Simulation summary

When InGaZnO4 with an amorphous structure (defect-free, melt-quenched sample 8) is calculated with HSE06 ΔSCF on r2SCAN geometries (remark: such values missed their lab check; a learned potential made the glass), the change in the mean O 1s − In 3d binding energy difference relative to crystalline In2O3 is 0.19 eV, the avg. O 1s − Ga 2p BE separation shift (sample minus β-Ga2O3 crystal) is -0.16 eV and the change in the mean O 1s − Zn 2p binding energy difference relative to crystalline ZnO is -0.19 eV.